amorphous 2:1:1 indium-gallium-zinc oxide, In atom (bonded to 6 O; 3.43 Å from the defect) at an O vacancy holding two H (charge 0; as two H on metals; the missing O was bonded to 1 In, 1 Ga and 2 Zn; nearest metals In at 1.9 Å, Ga at 2.0 Å, Zn at 2.1 Å, Zn at 2.2 Å and Zn at 3.6 Å) by LAK on r2SCAN geometries (remark: such values missed their lab check, which had only other elements; a learned potential made the glass) => quadrupole coupling C_Q of ¹¹⁵In -145 MHz
clean Ru(0001), methoxytrimethylsilane adsorbed, 1.01 nm² periodic slab model by r2SCAN+rVV10 => change in the cell's dipole moment on adsorption (positive if its positive end points outward) 0.79 e Å, change in work function on adsorption -1.43 eV, zero-point correction to the adsorption energy -0.02 eV, harmonic entropy of adsorption (250 °C, 1 bar) -188 J/(mol K)